PtSSe in P-3m1, No. 164, ultrathin sheet, layer count 1 by optB88-vdW (remark: doubtful) => electron affinity 4.15 eV